vdW-DF-cx gives W substituting for Zr in ZrTe5 (Cmcm) (1 in 6) (remark: doubtful: the moment doesn't fit the electron count, so bands are partly filled on this k-mesh) a total spin moment m_s of the cell of 0.829 Bohr magnetons and a highest spin magnetic moment among all atomic sites of 0.652 Bohr magnetons.
HSE06@PBE predicts that Mo at the Nb position (MoNb) in NbTaO5 (P1) (1/4 substitution) (remark: doubtful) has a total spin moment m_s of the cell of 1 Bohr magnetons.
rSCAN gives Ge at the As position (GeAs) in zinc-blende indium monoarsenide (1/16 substitution) (remark: doubtful) a total spin moment m_s of the cell of 0.422 Bohr magnetons and a highest spin magnetic moment among all atomic sites of 0.044 Bohr magnetons.
PBE gives Ga at the Si position (GaSi) in FeCo2Si (Fm-3m) (1/8 substitution) a total spin moment m_s of the cell of 43.67 Bohr magnetons and a highest spin magnetic moment among all atomic sites of 2.807 Bohr magnetons.